{"formula": "(100) Ni2GaGe2 surface", "sg": "No. 59", "case": "8.0 Å thick", "xc": "HISS+SOC", "remark": "doubtful", "vacuum work function [eV]": 4.76}